{"compound": "the reaction N2H4* → NH2NH* + H* on Rh(211) precovered with 9.4 NH per nm²", "system": "1.07 nm² cell", "method": "r2SCAN+rVV10//rev-vdW-DF2", "remark": "the same calculation in rev-vdW-DF2 missed its lab check on clean surfaces' barriers; the surface itself rearranges; the slab's lower magnetic state isn't used", "transition-state energy relative to the adsorbed reactant [eV]": 1.15, "reverse reaction barrier with respect to separately adsorbed products [eV]": 1.44, "TS energy vs. gas-phase reactant [eV]": 0.23, "transition-state destabilisation relative to the clean surface, both energies referenced to the gas (positive = less stable) [eV]": 1.44}
{"compound": "step Ni(CH₃NC(CH₃)NCH₂)* → Ni* + CH₃NC(CH₃)NCH₂* on the Al/Ni-terminated NiAl(110) surface", "method": "r2SCAN+rVV10//rev-vdW-DF2", "remark": "the same calculation in rev-vdW-DF2 missed its lab check", "transition-state energy relative to the adsorbed reactant [eV]": 0.58}
{"compound": "dissociation of adsorbed RuH₂(PF₃)₃ into adsorbed RuH(PF₃)₃ and H on Ru(0001)", "method": "optB88-vdW//rev-vdW-DF2", "remark": "the same calculation in rev-vdW-DF2 missed its lab check", "transition-state energy relative to the adsorbed reactant [eV]": 0.10}
{"compound": "breakdown of CNH₂ already adsorbed on tungsten (110) into NH₂* and adsorbed C", "method": "r2SCAN+rVV10//rev-vdW-DF2", "remark": "the same calculation in rev-vdW-DF2 missed its lab check", "transition-state energy relative to the adsorbed reactant [eV]": 0.95}
{"compound": "dissociation of adsorbed SiH₃F into adsorbed SiH₃ and F on Mo(110)", "method": "optB88-vdW//rev-vdW-DF2", "remark": "the same calculation in rev-vdW-DF2 missed its lab check; it probably has a faster way to split", "transition-state energy relative to the adsorbed reactant [eV]": 1.30, "TS energy vs. gas-phase reactant [eV]": -1.00}
{"compound": "surface dissociation step CH₃NCH₂* + * → CH₃NCH* + H* on Al/Ir-terminated IrAl(110)", "method": "RPBE//rev-vdW-DF2", "remark": "the saddle has no imaginary mode on a rigid slab", "transition-state energy relative to the adsorbed reactant [eV]": 0.51, "TS energy vs. gas-phase reactant [eV]": -0.14}
{"compound": "hydrogen loss from adsorbed CH₃CH₂CH₃ (CH₃CH₂CH₃* → CH₃CH₂CH₂* + H*) on the Mo/Si-terminated (110) slab of tetragonal MoSi₂", "method": "optB88-vdW//rev-vdW-DF2", "remark": "the same calculation in rev-vdW-DF2 missed its lab check", "transition-state energy relative to the adsorbed reactant [eV]": 1.08, "TS energy vs. gas-phase reactant [eV]": 0.53}
{"compound": "dissociation of adsorbed CCHOH into adsorbed CCHO and H on Ir(111)", "method": "r2SCAN+rVV10//rev-vdW-DF2", "remark": "the same calculation in rev-vdW-DF2 missed its lab check", "transition-state energy relative to the adsorbed reactant [eV]": 0.64}